First-principles data

Ba3NaSbO6 in R-3c, #167, neutral Ba-site vacancy (V(Ba)), 44-atom cell by PBEsol => net μ_spin per cell 2 μ_B, maximum local spin moment 0.119 μ_B
Mg2Si in Fm-3m, Co substituting for Mg, 1 in 16 by AM05+SOC (remark: doubtful: the moment doesn't fit the electron count, so bands are partly filled on this k-mesh) => net μ_spin per cell 0.618 μ_B, maximum local spin moment 0.562 μ_B, maximum absolute m_orb over all atomic sites 0.052 μ_B
MAX-phase GaV2C, Cu substituting for Ga (Cu(Ga)), 1 in 8 by PBEsol => substitution energy 1.02 eV
ZrSrO3 in Pnma, #62 by r²SCAN => a 5.840 Å, b-axis lattice constant 8.209 Å, lattice parameter c 5.794 Å; vs observed: a = 4.088 Å (on the paper's own axes)